Calculated properties

| Compound | Space group | System | Method | Remark | Orbital contribution to the transverse MR ratio (3-axis avg., B·λ = 100 T·nm) [%] | Orbital contribution to the transverse MR ratio (3-axis avg., B·λ = 1000 T·nm) [%] | Ordinary (orbital) longitudinal magnetoresistance averaged over three axes at a field–mean-free-path product of 100 T nm [%] | Ordinary (orbital) longitudinal magnetoresistance averaged over three axes at a field–mean-free-path product of 1000 T nm [%] |
|---|---|---|---|---|---|---|---|---|
| Ta2B | I4/mcm | r2SCAN structure | HSE06 + Boltzmann transport with a constant mean free path | not checked against measurements; the lattice has imaginary phonons at 295 K in one or more functionals | 1.1 | 31 | 0.87 | 24 |
| BaMg4Si3 | P4/mmm | r2SCAN structure | HSE06 + Boltzmann transport with a constant mean free path | not checked against measurements; its Fermi surface is small, so slight doping could change this greatly | 3.9 | 120 | 0.63 | 3.2 |
| Rb3Cu8Se6 | C2/m | r2SCAN structure, axes b < c < a | HSE06 + Boltzmann transport with a constant mean free path | not checked against measurements | 2.5 | 64 | 2.2 | 45 |
| Mo2BC | Cmcm | r2SCAN structure, axes c < a < b | HSE06 + Boltzmann transport with a constant mean free path | not checked against measurements; the lattice has imaginary phonons at 295 K in one or more functionals | 1.9 | 44 | 0.87 | 12 |
| Ba2PdP3 | P21/c | r2SCAN structure, axes a < b < c | r2SCAN + Boltzmann transport with a constant mean free path | not checked against measurements; without dispersion, so weakly bound layers or chains may lie too far apart | 4.2 | 87 | 2.6 | 41 |
| HfAuGa | P-6m2 | r2SCAN structure | r2SCAN + Boltzmann transport with a constant mean free path | not checked against measurements | 0.73 | 40 | 0.29 | 12 |
| tetragonal TiIr | - | r2SCAN structure | r2SCAN + Boltzmann transport with a constant mean free path | not checked against measurements; the lattice has imaginary phonons at 295 K in one or more functionals | 0.44 | 19 | 0.13 | 3.7 |
| KCu4Se3 | P4/mmm | r2SCAN structure | LAK + Boltzmann transport with a constant mean free path | not checked against measurements | 0.94 | 40 | 0.32 | 4.8 |
| Sr3Al2Sn2 | Immm | r2SCAN structure, axes a < b < c | r2SCAN + Boltzmann transport with a constant mean free path | not checked against measurements | 0.64 | 33 | 0.25 | 9.8 |
| Lu4PdGa12 | Im-3m | r2SCAN structure | PBEsol + Boltzmann transport with a constant mean free path | not checked against measurements | 8.3 | 210 | 5.2 | 46 |
| Sc5Rh2In4 | Pbam | r2SCAN structure, axes c < a < b | r2SCAN + Boltzmann transport with a constant mean free path | not checked against measurements | 2.6 | 48 | 1.2 | 17 |
| Ti2GeC MAX phase | P63/mmc | r2SCAN structure | PBEsol + Boltzmann transport with a constant mean free path | not checked against measurements | 0.94 | 23 | 0.29 | 6.6 |
| Li2AuTl | F-43m | r2SCAN structure | r2SCAN+SOC + Boltzmann transport with a constant mean free path | not checked against measurements; the lattice has imaginary phonons at 295 K in one or more functionals | 0.24 | 15 | 0.16 | 9.6 |
| KHg2 | Imma | r2SCAN structure, axes a < b < c | LAK + Boltzmann transport with a constant mean free path | not checked against measurements | 1.8 | 38 | 1.6 | 24 |
| CaCu5-type SrCu5 | - | r2SCAN structure | HSE06 + Boltzmann transport with a constant mean free path | not checked against measurements | 2.5 | 52 | 1.2 | 21 |
| SrSn3 | R-3m | r2SCAN structure | r2SCAN+SOC + Boltzmann transport with a constant mean free path | not checked against measurements | 3.9 | 75 | 1.8 | 29 |
| KHg | P-1 | r2SCAN structure, axes a < b < c | PBEsol + Boltzmann transport with a constant mean free path | not checked against measurements | 3.3 | 60 | 1.7 | 25 |
| naldrettite (Pd2Sb) | - | r2SCAN structure, axes a < c < b | r2SCAN + Boltzmann transport with a constant mean free path | not checked against measurements | 2.7 | 89 | 1.1 | 20 |
| Nb5Si3 | I4/mcm | r2SCAN structure | r2SCAN+SOC + Boltzmann transport with a constant mean free path | not checked against measurements | 3.3 | 68 | 1.7 | 27 |
| Zr5NiSb3 | P63/mcm | r2SCAN structure | r2SCAN+SOC + Boltzmann transport with a constant mean free path | not checked against measurements | 3.3 | 88 | 1.5 | 22 |
| CsHg2 | Imma | r2SCAN structure, axes a < b < c | r2SCAN + Boltzmann transport with a constant mean free path | not checked against measurements | 2.5 | 50 | 1.5 | 25 |
| rock-salt ScSe | Fm-3m | r2SCAN structure | HSE06 + Boltzmann transport with a constant mean free path | not checked against measurements; the lattice has imaginary phonons at 295 K in one or more functionals | 0.74 | 12 | 0.46 | 3.6 |
| YCo2B2 | I4/mmm | r2SCAN structure | LAK + Boltzmann transport with a constant mean free path | not checked against measurements | 0.33 | 13 | 0.089 | 2.5 |
| LuNiB4 | Pbam | r2SCAN structure, axes c < a < b | r2SCAN+SOC + Boltzmann transport with a constant mean free path | not checked against measurements | 3.3 | 82 | 1.1 | 15 |
| Ca2Pt2Cd | Immm | r2SCAN structure, axes a < b < c | LAK + Boltzmann transport with a constant mean free path | not checked against measurements | 0.75 | 26 | 0.28 | 7.6 |
| La3TlC | Pm-3m | r2SCAN structure | r2SCAN + Boltzmann transport with a constant mean free path | not checked against measurements | 5.4 | 110 | 2.7 | 23 |
| Al6Re | Cmcm | r2SCAN structure, axes b < a < c | LAK + Boltzmann transport with a constant mean free path | not checked against measurements | 1.2 | 27 | 0.51 | 13 |
| LiCa2Si3 | Pnnm | r2SCAN structure, axes c < a < b | r2SCAN + Boltzmann transport with a constant mean free path | not checked against measurements | 1.2 | 66 | 0.60 | 17 |
| CaNiGeH | P4/nmm | r2SCAN structure | r2SCAN+SOC + Boltzmann transport with a constant mean free path | not checked against measurements | 1.1 | 47 | 0.090 | 1.8 |
| Zr5InPb3 | P63/mcm | r2SCAN structure | PBEsol + Boltzmann transport with a constant mean free path | not checked against measurements | 4.7 | 79 | 2.2 | 26 |
| LiRh2Ge | Fm-3m | r2SCAN structure | r2SCAN + Boltzmann transport with a constant mean free path | not checked against measurements | 0.30 | 15 | 0.084 | 2.3 |
| Zr2Ni2Sn | P4/mbm | r2SCAN structure | LAK + Boltzmann transport with a constant mean free path | not checked against measurements | 1.0 | 41 | 0.71 | 21 |